Calculated properties

Crystal, System, Functional, Remark, "Log10 of the rate constant of crossing the barrier in s⁻¹ (from the adsorbed state, 300 °C)", "Log10 of the rate constant of crossing the barrier in s⁻¹ (from the adsorbed state, 400 °C)"
OH-terminated α-cristobalite SiO₂(101) with 4.9 OH nm⁻² as single silanols, "reaction O-B(NMe2)2* + H2O → O-B(NMe2)(OH)* + HNMe2 (co-reactant's ligand exchange; following O-H* + B(NMe2)3 → O-B(NMe2)2* + HNMe2; the grafted B is bonded to one O of the surface), 1.63 nm² cell", transition-state theory on HSE06-D3(BJ)//r2SCAN+rVV10 with a ωB97M-V cluster correction, r2SCAN+rVV10 missed its lab check on barriers; a lower path may exist, 4.1, 5.3